Simulation summary

Task: estimate the r2SCAN result for Cs4Pd(PO4)2 (space group P-1, #2).
Answer: hole mass (at 3° from b) 22 m_e

Q: What does r2SCAN give for Li2Ta2O3F6 (space group P3121)?
A: The electron density of states mass is 8.8 m_e, the effective density of conduction states at 300 K is 6.6e+20 per cm³, the distance to the next conduction band is 0.00 eV, the hole mass is 2.3 m_e, the hole density of states mass is 4.0 m_e and the effective density of valence states at 300 K is 2e+20 per cm³.

Q: What does r2SCAN+rVV10 shifted to the HSE06 gap give for TlAg2CdCl8 (space group P2/m)?
A: The refractive index at 589 nm (along b) is 1.83, the refractive index at 589 nm (at 36° from c) is 2.30 and the refractive index at 589 nm (at 41° from a) is 3.17.

Task: estimate the r2SCAN+U result for Ca2MnIrO6 (space group P21/m, #11).
Answer: energy above hull 33 meV/atom, density 6.18 g/cm³ and formation energy with spin-orbit coupling -2.254 eV/atom

Q: What does r2SCAN give for Ir2VIn (space group P4/mmm, #123)?
A: The electrons per atom (filled shells, In 5p) is 2.3 and the band centre from the Fermi level (filled shells, In 5p) is -4.73 eV.

Q: What does r2SCAN+rVV10 shifted to the HSE06 gap give for AgGaP2S6 (space group C2, #5)?
A: The calculated onset above band gap is 0.42 eV, the onset of direct absorption at 10 per μm is 3.72 eV, the direct absorption at 589 nm is 0.00 per μm and the efficiency of an ideal solar cell 0.5 μm thick by direct absorption is 11.0 %.

Q: What does r2SCAN+rVV10 give for KCuTe (space group P-6m2)?
A: The hole mass (in the ab plane) is 0.28 m_e and the hole mass (along c) is 5.8 m_e.

As measured, In2S3 (β, I41/amd) has a smallest direct gap of 2.03 eV (300 K, optical) and a band gap of 2.0 eV (direct).
Task: estimate the GW (G0W0@r2SCAN) result for In2S3 (space group R-3c).
Answer: calculated least direct gap 1.67 eV, quasiparticle weight at valence top 0.75, quasiparticle weight at conduction bottom 0.80, calculated band gap with spin-orbit coupling 1.45 eV and calculated least direct gap with spin-orbit coupling 1.66 eV

Q: What does r2SCAN give for La2BiF11 (space group Ibam)?
A: The mean electron mass is 1.20 m_e.

Q: What does r2SCAN give for Hf2Co2Cu (space group Immm, #71)?
A: The largest spin moment within a sphere is 0.81 μB.

Q: What does r2SCAN+rVV10 shifted to the HSE06 gap give for C16H16Cl2N2O3 (space group P-1)?
A: The refractive index at 589 nm (at 37° from b) is 1.53, the refractive index at 589 nm (at 28° from a) is 1.91 and the refractive index at 589 nm (at 14° from c) is 2.30.

Task: estimate the r2SCAN+U shifted to the HSE06 gap result for columbite MnNb2O6.
Answer: onset of direct absorption at 1 per μm 3.69 eV, calculated onset above band gap 0.04 eV, onset of direct absorption at 10 per μm 3.77 eV, direct absorption at 589 nm 0.00 per μm and efficiency of an ideal solar cell 0.5 μm thick by direct absorption 0.6 %

Q: What does r2SCAN + SOC give for LiGeNbO5 (space group Pnma)?
A: The valence spin splitting is 0.00 meV, the valence spin splitting coefficient α is 0.00 eV Å, the conduction spin splitting is 0.00 meV and the conduction spin splitting coefficient α is 0.00 eV Å.

Q: What does r2SCAN+rVV10 give for Zn(HSeO3)2·4H2O (space group C2/c, #15)?
A: The electron density of states mass is 6.6 m_e, the effective density of conduction states at 300 K is 4.3e+20 per cm³, the distance to the next conduction band is 0.02 eV, the hole mass is 6.8 m_e, the hole density of states mass is 8.8 m_e and the effective density of valence states at 300 K is 6.5e+20 per cm³.

Q: What does r2SCAN give for Hf3MnFe8 (space group R3m, #160)?
A: The net moment is 1.6 μB/atom.

Q: What does r2SCAN shifted to the HSE06 gap give for BeIn2S4 (space group I-42m)?
A: The refractive index at 589 nm (across c) is 2.45 and the refractive index at 589 nm (along c) is 2.48.

Task: estimate the r2SCAN+rVV10 result for BaSrCuTe3 (space group Cmcm, #63).
Answer: electrons per atom (filled shells, Te 5p) 5.1 and band centre from the Fermi level (filled shells, Te 5p) -1.80 eV

Task: estimate the r2SCAN result for Zr2CoRu (space group Fm-3m, #225).
Answer: absorption of a small sphere in water (400 to 700 nm) 9.7 μm²/μm³ and absorption of a small sphere in water (700 to 1350 nm) 6.2 μm²/μm³

Q: What does r2SCAN+rVV10 give for SrAgMnTe3 (space group P21/m, #11)?
A: The elastic constant (C11) is 38.2 GPa, the elastic constant (C12) is 27.3 GPa, the elastic constant (C13) is 34.8 GPa, the elastic constant (C22) is 72.8 GPa, the elastic constant (C23) is 34.4 GPa and the elastic constant (C33) is 62.8 GPa.

Q: What does r2SCAN give for the 119Sn Mössbauer spectrum of Ca2Pd6Sn (space group P-3m1, #164)?
A: The isomer shift against CaSnO3 or SnO2 (Sn) is 1.68 mm/s, the quadrupole splitting (Sn) is 1.10 mm/s, the field gradient Vzz (Sn) is -13.3 ×10²¹ V/m² and the field gradient's asymmetry (Sn) is 0.00.

Task: estimate the r2SCAN result for the 193Ir Mössbauer spectrum of Hf2MnCoIr2Al2 (space group P-4m2).
Answer: mean isomer shift against Ir metal 1.03 mm/s

Task: estimate the HSE06 result for FeCoGa (space group I4mm, #107).
Answer: calculated band gap 0.0 eV

Q: What does r2SCAN+rVV10 give for C28H32N2Si2 (space group P-1, #2)?
A: The volume is 10 Å³/atom.

Task: estimate the HSE06 result for LaSnO (space group P4/nmm, #129).
Answer: calculated band gap with spin-orbit coupling 0.00 eV

Task: estimate the r2SCAN result for Li3HfV2S6 (space group C2/m, #12).
Answer: hole mass (at 16° from a) 1.7 m_e, hole mass (along b) 3.9 m_e and hole mass (at 16° from the normal to the ab plane) 4.4 m_e

Q: What does r2SCAN give for AuAl (space group Pnma)?
A: The states at Fermi level with spin-orbit coupling is 0.24 per eV per atom.

Task: estimate the r2SCAN+rVV10 result for Rb2AsI5 (space group I4mm, #107).
Answer: mean Bader charge (Rb) 0.85 e, mean Bader charge (As) 0.62 e and mean Bader charge (I) -0.47 e

Q: What does r2SCAN give for Mn5Rh6Si (space group Immm, #71)?
A: The net moment is 0.0 μB/atom.

Task: estimate the r2SCAN result for the 155Gd Mössbauer spectrum of RaCaGdBiO6 (space group C2/c, #15).
Answer: isomer shift against a source in SmPd3 (Gd) 0.47 mm/s, quadrupole coupling (Gd) -4.41 mm/s, field gradient Vzz (Gd) -10.0 ×10²¹ V/m² and field gradient's asymmetry (Gd) 0.19

As measured, Ni (Fm-3m) has a C11 of 246.5 GPa (cubic, single crystal, 298 K), a C12 of 147 GPa (cubic, single crystal, 298 K) and a C44 of 124 GPa (fcc, single crystal).
Q: What does r2SCAN give for Ni (space group Fm-3m)?
A: The elastic constant (C11) is 314 GPa, the elastic constant (C12) is 173 GPa and the elastic constant (C44) is 148 GPa.

Q: What does r2SCAN give for TaV5 (space group P63/mmc, #194)?
A: The colour CIELAB (L*) is 85, the colour CIELAB (a*) is -3, the colour CIELAB (b*) is 5 and the colour CIELAB (C*) is 6.

Task: estimate the r2SCAN+U+rVV10 result for Na2MnSnCl6 (space group R3).
Answer: hole mass (in the ab plane) 2.3 m_e and hole mass (along c) 1.8 m_e